DFT results

| Crystal | Method | Result |
|---|---|---|
| ZnxCd1−xSe (x = 0.3125)/Hg0.25Zn0.25Cd0.1875Mg0.3125Se interface, strained to InP (001) | HSE06 with spin–orbit coupling | Ec(Hg0.25Zn0.25Cd0.1875Mg0.3125Se) - Ec(Zn0.3125Cd0.6875Se) -0.0833 eV; Ev(Zn0.3125Cd0.6875Se) - Ev(Hg0.25Zn0.25Cd0.1875Mg0.3125Se) 0.0744 eV; calculated bandgap of Zn0.3125Cd0.6875Se 1.56 eV; calculated bandgap of Hg0.25Zn0.25Cd0.1875Mg0.3125Se 1.55 eV |
| In0.1875Al0.0625Ga0.75As/In0.125Al0.6875Ga0.1875As on GaAs(001) | HSE06 with spin–orbit coupling | Ec(In0.125Al0.6875Ga0.1875As) - Ec(In0.1875Al0.0625Ga0.75As) 0.384 eV; Ev(In0.1875Al0.0625Ga0.75As) - Ev(In0.125Al0.6875Ga0.1875As) 0.365 eV; calculated bandgap of In0.1875Al0.0625Ga0.75As 1.12 eV; calculated bandgap of In0.125Al0.6875Ga0.1875As 1.87 eV |
| InxGa1−xN (x = 0.375)/GaN interface, strained to ZnO (0001) | HSE06 with spin–orbit coupling | Ec(GaN) - Ec(In0.375Ga0.625N) 0.864 eV; calculated bandgap of In0.375Ga0.625N 1.87 eV; calculated bandgap of GaN 3.04 eV |
| GaAs1−xSbx (x = 0.125)/GaAs interface, strained to GaAs (001) | HSE06 with spin–orbit coupling | Ec(GaAs) - Ec(GaAs0.875Sb0.125) 0.0321 eV; Ev(GaAs0.875Sb0.125) - Ev(GaAs) 0.215 eV; calculated bandgap of GaAs0.875Sb0.125 1.06 eV; calculated bandgap of GaAs 1.30 eV |